formula & symmetry & system & method & mean outward NN displacement Δr around the defect [angstrom] & maximum displacement of a host atom from its unrelaxed position [angstrom] \\
\hline
Hg$_{2}$Zn$_{2}$OF$_{6}$ & Fd$\bar{3}$m, no. 227 & neutral F vacancy, simulation box of 44 atoms & r2SCAN & 0.106 & 0.126 \\
CsClF$_{2}$ & C2/m, no. 12 & neutral F vacancy, simulation box of 32 atoms & r2SCAN & -0.471 & 0.599 \\
Mg$_{5}$Rh$_{2}$Pt & Pbam, no. 55 & neutral Mg vacancy (13-fold site), simulation box of 32 atoms & r2SCAN & -0.045 & 0.245 \\
VW & Pm-3m & neutral W vacancy, 32-atom cell & r2SCAN & -0.056 & 0.056 \\